We ran DFT (PBEsol) on LiGeP₂ (#122) (remark: doubtful: the cell is unstable against strain in DFT) and found that its elastic constant C11 is 18.78 GPa, its elastic constant C12 is 82.25 GPa, its elastic constant C13 is 37.43 GPa, its elastic constant C33 is 44.54 GPa and its elastic constant C44 is -10.73 GPa.